PBEsol on HSE06 geometries run on monoclinic Ga1 In1 O4 Zn1 (No. 10), mercury replacing gallium (Hg_Ga), Ga and Zn ordered in rows, charge 0, spin 1/2, about Cs symmetry, nucleus: O with 2 Zn at 1.94 Å, 1 Ga at 2.02 Å and 1 Hg at 2.20 Å, 2.72 Å from the atom with the most spin finished: a_iso(¹⁷O) = -12.3 MHz, ¹⁷O dipolar hyperfine coupling T (A∥ = a_iso + 2T) = -18.7 MHz, ¹⁷O quadrupole coupling constant = -2.31 MHz, net spin within the atom's Voronoi cell = 0.115 electrons
PBEsol ΔSCF on r2SCAN geometries run on α-quartz SiO2 (No. 154), oxygen–zirconium complex (O_i–Zr_Si), charge 0, atom: Zr with 5 O at 1.94 to 2.17 Å, part of the defect (remark: such values missed their lab check, which had only other elements) finished: ΔE_B(Zr 3d) relative to Zr_Si (q = 0) = 0.00 eV
transition-state theory on r2SCAN+rVV10 run on non-crystalline HfO2 with 6.7 surface OH groups per square nanometer, dichlorobis(cyclopentadienyl)hafnium adsorbed on a full inhibitor layer of (dimethylamino)trimethylsilane (bound by SiMe3(NMe2) + H* → SiC3H9* + C2H7N; 2.5 per nm²), less one molecule per cell,, 1.19 nm² periodic slab, gas held at 10 Pa (remark: not checked against measurements; one patch of a glass that a learned potential made; with estimated vibrations) finished: log10(θ) at adsorption-desorption equilibrium for the intact molecule, 250 °C, reactions ignored = -4.4
harmonic transition-state theory on rev-vdW-DF2 run on reaction Ru(tmm)(CO)3* + O* → Ru(CH2C(CH)CH2)(CO)3* + OH* on Ru(0001), tmm: trimethylenemethane (remark: this method missed its lab check on barriers) finished: log10 of the site-normalized forward rate constant in s⁻¹ at unit coverages, 200 °C = -1.9, log10 of the site-normalized forward rate constant in s⁻¹ at unit coverages, 300 °C = 0.6, log10 of the site-normalized forward rate constant in s⁻¹ at unit coverages, 400 °C = 2.4